Simulation summary

- V9Ni4O27 [P-1]: r2SCAN+U (remark: the magnetic order is undecided) largest atomic moment 1.68 μB, magnetisation 0.18 T, lead of parallel spins over the best other order 0.0 meV per magnetic atom